At the rev-vdW-DF2//r²SCAN+rVV10 level, the reaction Al* + 3 F* + 2 iPrOH(g) → AlF(OiPr)2(g) + 2 HF(g) at the added Al atom (originally bonded to 5 F) on α-AlF3(01-12) with one extra AlF3 formula unit (periodic surface cell, 1.92 nm² in area) (remark: r2SCAN+rVV10 missed its lab check on which materials etch) shows a ΔE_overall per atom removed of 3.77 eV.
According to ωB97M-V//r²SCAN+rVV10, the reaction Zr* + 4 F* + 4 HNMe2(g) → Zr vacancy + Zr(NMe2)4(g) + 4 HF(g) at a top Zr atom (originally bonded to 6 F; already out on the surface, 6.4 Å from its lattice site) on surface-fluorinated monoclinic ZrO2(-111) (F coverage: 18.0 atoms/nm²) (rebuilt surface structure, A_cell = 1.33 nm²) (remark: r2SCAN+rVV10 missed its lab check on which materials etch; the surface has many rebuilt forms, and lower ones may exist; the surface is metastable, as it has a lower form) has a ΔE_overall per atom removed of 7.46 eV.
According to RPBE//r²SCAN+rVV10, the reaction Mn* + 2 Cl* + PEt3(g) → Mn vacancy + MnCl2(PEt3)(g) at a top Mn atom (originally bonded to 5 Cl) on MnCl2 (10-14) (periodic surface cell, 1.58 nm² in area) (remark: not checked against measurements) has a ΔE_overall per atom removed of 0.20 eV.
According to HSE06-D3(BJ)//r²SCAN+rVV10, the reaction Zr* + 4 F* + 4 HNMe2(g) → Zr vacancy + Zr(NMe2)4(g) + 4 HF(g) at a top Zr atom (originally bonded to 6 F) on β-ZrF4 (-111) facet (periodic surface cell, 1.80 nm² in area) (remark: r2SCAN+rVV10 missed its lab check on which materials etch) has a ΔE_overall per atom removed of 7.05 eV.
According to rev-vdW-DF2//r²SCAN+rVV10, the reaction Ga* + 3 HCl(g) + 2 CH3CN(g) → Ga vacancy holding 3 H + GaCl3(CH3CN)2(g) at a top Ga atom (originally bonded to 3 O) on adsorbate-free β-Ga2O3(010) (periodic surface cell, 1.37 nm² in area) (remark: not checked against measurements; the surface is metastable, as it has a lower form) has a ΔE_overall per atom removed of -4.71 eV.
According to HSE06-D3(BJ)//r²SCAN+rVV10, the etch reaction PdCl2(s) + 2 THF(g) → PdCl2(THF)2(g) of PdCl2(s) (space group Pnnm) (remark: only r2SCAN+rVV10 has a lab check's verdict) has a ΔE_overall per atom removed of 0.65 eV.
At the ωB97M-V//r²SCAN+rVV10 level, the reaction Ga* + 3 F* + HBr(g) → GaF2Br(g) + HF(g) at the added Ga atom (originally bonded to 6 F) on GaF3(01-12) with an extra GaF3 formula unit (periodic surface cell, 2.01 nm² in area) (remark: r2SCAN+rVV10 missed its lab check on which materials etch) shows a ΔE_overall per atom removed of 2.23 eV.
At the r²SCAN+rVV10 level, the reaction Sn* + 4 F* + 3 NH3(g) → Sn vacancy + SnF(NH2)3(g) + 3 HF(g) at a top Sn atom (originally bonded to 5 O and 1 F) on surface-fluorinated rutile-type SnO2(110) with an areal F density of 9.3 nm⁻² (periodic surface cell, 1.29 nm² in area) (remark: this method missed its lab check on which materials etch; sensitive to the slab's thickness) shows a ΔE_overall per atom removed of 7.43 eV.
At the r²SCAN+rVV10 level, the reaction Y* + 3 F* + HNMe2(g) → Y vacancy + YF2(NMe2)(g) + HF(g) at a top Y atom (originally bonded to 3 O and 3 F) on fluorinated (111)-oriented slab of bixbyite Y2O3 with 3.1 × 10¹⁴ fluorine atoms per cm² (periodic surface cell, 1.94 nm² in area) (remark: this method missed its lab check on which materials etch) shows a ΔE_overall per atom removed of 10.13 eV.
According to RPBE//r²SCAN+rVV10, the reaction Al* + 3 F* + 2 CH3COOH(g) → Al vacancy + AlF(CH3COO)2(g) + 2 HF(g) at a top Al atom (originally bonded to 3 O and 3 F) on fluorinated α-Al2O3(0001), with 15.3 F per nm² (1.37 nm² cell) (remark: r2SCAN+rVV10 missed its lab check on which materials etch) has a ΔE_overall per atom removed of 2.36 eV.
At the rev-vdW-DF2//r²SCAN+rVV10 level, the reaction Ca* + 2 F* + H(Me2amd)(g) → Ca vacancy + CaF(Me2amd)(g) + HF(g) (Me2amd = N,N'-dimethylacetamidinate) at a top Ca atom (originally bonded to 7 F) on CaF2(111) (1.52 nm² cell) (remark: r2SCAN+rVV10 missed its lab check on which materials etch) shows a ΔE_overall per atom removed of 6.21 eV.
According to rev-vdW-DF2//r²SCAN+rVV10, the reaction Sc* + 3 F* + NH3(g) → Sc vacancy + ScF3(NH3)(g) at a top Sc atom (originally bonded to 6 F) on ScF3(100) surface at a six-coordinate site (periodic surface cell, 1.62 nm² in area) (remark: not checked against measurements; includes a rearrangement of the surface; the vacancy's form may be peculiar to r2SCAN+rVV10) has a ΔE_overall per atom removed of 2.92 eV.